Calculated properties

## bare α-Al2O3(0001), Al atom (bonded to C and 2 Cl, and to 3 O of the surface) of intact adsorbed AlMeCl2, coverage 0.73 per nm²
HSE06 ΔSCF on r²SCAN+rVV10 geometries results
remark: its lab check passed, but had no case like this
core-level Al 2p3/2 binding-energy shift (relative to the substrate's own line): 1.70 eV

## Ge dangling bond (backed by two O and one Ge) with P in place of the Ge near the interface of GeO2 on Ge(001) (model 2), 1.2 Å into the a-GeO2 from interface 1
HSE06 hybrid DFT results
remark: one site in one model; shallow levels aren't counted; the defect moves or rebonds away from this site; its depth differs with its charge
stable charge with the Fermi level at the VBM of Ge: 2 e
stable charge with the Fermi level at the CBM of Ge: 0.00 e

## amorphous Al2SiO5, reaction Si-O + HCl → Si-Cl + H-O of one molecule with one Si-O bond, at one 1.6 Å bond picked for a low transition state, with the attacked Si bonded to 4 O, and the leaving O to 1 Si and 1 Al at an angle of 115° to the bond
PBE0-D3(BJ) on r²SCAN+rVV10 geometries results
remark: a learned potential made the glass
computed gap of the cell at Γ (before the molecule comes): 6.62 eV

## RhAl in Pm-3m, Li diffusing by the vacancy mechanism, on the Al sublattice, in a pair with one Al vacancy
optB86b-vdW on r²SCAN geometries results
remark: not checked against measurements; may not be converged with the cell's size
solute-vacancy binding energy (positive if they attract): -0.18 eV

## bare Ir(111), O atom (in C10H9Co2O4; bonded to C; O-C 1.17 Å; one of 2 alike) of reacted dicobalt hexacarbonyl tert-butylacetylene (split into C10H9Co2O4 (on Ir), 2 × CO (on Ir) and H (on Ir)), coverage 0.63 per nm²
PBEsol ΔSCF on r²SCAN+rVV10 geometries results
remark: not checked against measurements; other products may be lower
core-level O 1s binding-energy shift (relative to O bonded to C in gaseous CCTBA, after adding the adsorbate-free surface's work function): -2.89 eV

## isolated Ga atom dissolved in low-density a-SiO2, in the 0 charge state, mean over the most stable site of each cell
r2SCAN meta-GGA results
remark: this method missed its lab check; the glass is a bond-switching model
distance from Ga to its nearest atom: 2.89 Å

## bare AlN(10-10), ordered monolayer of the phosphonic acid C7H9O3P (R-PO(OH)2 → RPO3H* + H*, R = benzyl, H* on a surface anion)
rev-vdW-DF2 results
remark: this kind of calculation missed its lab check; at one density or more, protons moved, so the layer isn't quite the equation's product; at one density or more, the molecules pull a cation off the surface, and may etch it
packing density with the lowest energy per molecule (out of 2.59, 3.24 and 4.32): 2.59 molecules/nm²

## α-quartz SiO2(0001), first with 9.7 F per nm², then with 4.2 HF per nm² adsorbed on top, removal of one surface atom as H2O(g), surface area of 1.44 nm² per cell
rev-vdW-DF2//r²SCAN+rVV10 results
remark: not checked against measurements; a rebuilt layer, which a real surface needn't reach; an upper bound
removal energy (at the easiest site found, with any ligands taken from the surface): 0.70 eV

## an extra S atom in amorphous MoN, in one cell, at the most stable site, with nearby atoms Mo 2.32, Mo 2.41, Mo 2.53, Mo 2.58, N 2.63, N 2.64 Å away, without zero-point energy
RPBE on rescaled r²SCAN geometries results
remark: not checked against measurements; a cell of the glass isn't fully settled; a most stable site has a host atom moved to another place, and a lower one may have been missed; a learned potential made the glass
solution energy at the most stable site (per atom, from triplet S2 gas): -1.05 eV

## clean (100) surface of silicon with buckled dimers in a p(2×2) arrangement, one impact of a neutral 50 eV Ne atom, incident perpendicular to a 0 K slab, targeted 0.1 Å from the uppermost Si atom, undeflected path passing 0.10 Å from a top Si atom and 1.82 Å from one 1.4 Å below the top
r²SCAN molecular dynamics results
remark: not checked against measurements; the pseudopotentials make the closest collision's repulsion too low; the slab is thin for this impact; one trajectory, not a mean
kinetic energy of the reflected Ne: 2.17 eV
share of its energy that the reflected Ne keeps: 4.3 %
exit angle of the reflected Ne (from the normal): 37 degrees
scattering angle of the reflected Ne (from its incident direction): 143 degrees

## Ga-Zn-O in the amorphous phase (Ga:Zn at. ratio 1:5), nearest metal to an H on metal at an O vacancy holding two H (charge +2)
HSE06 ΔSCF on r²SCAN geometries results
remark: not checked against measurements; a learned potential made the glass; some sites include a lasting rearrangement of the glass
scatter (1σ) of the core-level Ga 2p binding-energy shift (over 4 sites where that is Ga): 0.15 eV

## gaseous RuO2F2, name: difluorodioxoruthenium
binary-encounter-Bethe (BEB) theory on G0W0 levels//ωB97X-D3(BJ) results
remark: not checked against measurements
total electron-impact ionization cross section at 100 eV: 9.61 Å²
total electron-impact ionization cross section at 200 eV: 8.68 Å²
total electron-impact ionization cross section at 500 eV: 5.67 Å²
total electron-impact ionization cross section at 1000 eV: 3.59 Å²

## a shorted capacitor of wurtzite Al0.86Sc0.14N (0001) between Ta-ended TaN(111) electrodes, 8 cation planes thick, ordered alloy with zigzag chains of the rarer cation, rock-salt TaN strained to fit the film, abrupt single-domain model, at the interface that the polarization points away from
r²SCAN+rVV10 results
remark: not checked against measurements; an electrode reconstructed
areal density of contacts from the film's N to the electrode's Ta: 11.5 per nm²
shortest length of contacts from the film's N to the electrode's Ta: 2.01 Å
mean length of contacts from the film's N to the electrode's Ta: 2.15 Å
areal density of contacts from the film's Sc to the electrode's N: 1.6 per nm²
shortest length of contacts from the film's Sc to the electrode's N: 2.45 Å
mean length of contacts from the film's Sc to the electrode's N: 2.45 Å

## rhombohedral LaAlO3 in R-3c, Mn migration by the interstitial mechanism, path: the lowest for long-range travel along one line, charge 0
DFT (PBEsol) results
remark: rough, as the host's stress is far from linear; a rival form or path lies close; the supercell may bias an open shell's anisotropy; not checked against measurements
slope of the migration barrier with tensile biaxial strain in the (001) plane: -213 meV/%
slope of the migration barrier with tensile strain under uniaxial stress along [100] (minimum over orientations): -293 meV/%
slope of the migration barrier with tensile strain under uniaxial stress along [100] (maximum over orientations): 105 meV/%

## ordered ZnSe0.25S0.75 in P-43m, Co interstitial defect, ordered phase of the alloy
DD-RSH-CAM results
remark: a lower state may be missing; a further charge may be stable; this method missed its lab check
highest stable charge: 2 e
lowest stable charge: 0.00 e

## GaN, S–vacancy complex (S_N–V_Ga), total magnetization (μB): 1 for q = -1, 0 for q = -2
DD-r²SCAN results
remark: such values missed their lab check
emission width at 0 K (electron capture at charge -1): 0.43 eV
emission width at 0 K (hole capture at charge -2): 0.40 eV

## BN in F-43m, Br migration by the interstitial mechanism, path: the lowest for long-range travel, charge -1
HSE06 hybrid DFT results
remark: not checked against measurements
migration barrier: 4.18 eV

## HfO2(-111) (monoclinic, hydroxylated, terminal OH 2.3/nm², bridging OH 2.3/nm²), band of the bend of OH bonded to two Hf (mixed with the Hf-O stretch of OH bonded to two Hf; the lower in wavenumber of 2 such; one mode per cell) at the reacting site before the step O-HfCl3* + H2O → O-HfCl2(OH)* + HCl (earlier: HfCl4 binds at O-H and loses Cl as HCl), in-plane cell area of 1.3 nm²
rev-vdW-DF2 results
remark: such values missed their lab check in r2SCAN+rVV10
harmonic wavenumber: 477 cm-1

## bare θ-TaN(0001), ending in Ta, ordered monolayer of the amine C12H27N (R-NH2 → RNH2*, R = dodecyl), areal density 5.38 nm⁻², 2-molecule supercell
optB88-vdW on rev-vdW-DF2 geometries results
remark: this kind of calculation missed its lab check; such changes were mostly too negative; noisy by about 0.05 eV
change in work function on coating: -3.12 eV

## HCHO on Cp-precovered Mo(110) (2.3 Cp/nm²), in-plane cell area 1.75 nm²
optB88-vdW//rev-vdW-DF2 results
remark: the same calculation in rev-vdW-DF2 missed its lab check on clean surfaces; the clean surface's cell may differ in width
change in adsorption energy from the clean surface (positive if weaker): 0.02 eV

## InGaZnO4 in the amorphous state, O atom (bonded to 2 In and 1 Ga; 3.48 Å from the defect) at an O vacancy with one H 3.4 Å away (charge -1; as H on metal; the missing O was bonded to 3 In and 1 Ga; the metals nearest to the vacant site are Ga at 1.5 Å, Zn at 1.9 Å, Ga at 2.2 Å, Zn at 3.2 Å and Ga at 3.3 Å)
HSE06 on r²SCAN geometries results
remark: such values missed their lab check; a learned potential made the glass; metals trap two of the electrons, and in HSE06 such forms are almost never as stable as charge +1
quadrupole coupling C_Q of ¹⁷O: 5.59 MHz

## hexagonal La2O3, Ge-for-La substitution, spin magnetic moments of 1 and 0 μB in charge states 0 and -1, respectively, metastable in charge state -1
HSE06 hybrid DFT results
remark: one charge is never the lowest (negative U); such energies were too low in their lab check
vertical emission energy if radiative (electron capture at charge 0): 0.62 eV
vertical photoionization energy (electron release from charge -1): 4.10 eV

## a 6-atom Mg cluster on bare GaAs(110), unreacted with the surface
rev-vdW-DF2 results
remark: the same calculation in r2SCAN+rVV10 missed its lab check; the flat form isn't level
energy of the heaped or upright form less the flat-lying form: 0.60 eV

## HfO2-on-SiO2 dielectric stack on the (110) surface of silicon, Si atom (bonded to 3 O at 1.63 to 1.71 Å; 1.5 Å from the defect's centre; 1.1 Å into the amorphous SiO2 from the SiO2/HfO2 interface nearest the channel's upper face) at an O vacancy (charge 0; 0.6 Å into the amorphous SiO2 from the SiO2/HfO2 interface nearest the channel's upper face) in a stack
PBEsol ΔSCF on HSE06 geometries results
remark: atoms' shifts narrowly missed their lab check; one small model of the interface; the frozen core made Si's shifts 12% too large in test molecules; includes this model's interface dipole
core-level Si 2p binding-energy shift (relative to the mean line inside the Si without the defect): 1.84 eV
initial-state part of the Si 2p shift (relative to the mean line inside the Si without the defect): 0.50 eV
final-state (screening) part of the Si 2p shift (relative to the mean line inside the Si without the defect): 1.34 eV